HSE06 hybrid DFT run on h-BN, N–N complex (N_B–N_B), at the measured lattice, charge -1, spin 1/2, about C1 symmetry, nucleus: B with 3 N at 1.46 to 1.49 Å, 2.5 Å from the atom with the most spin (remark: a lower, rearranged state exists; in a test radical the isotropic part was over 25% off the all-electron value) finished: isotropic ¹¹B hyperfine coupling constant = 10.5 MHz, A_dip(¹¹B) (A∥ = A_iso + 2A_dip) = 1.68 MHz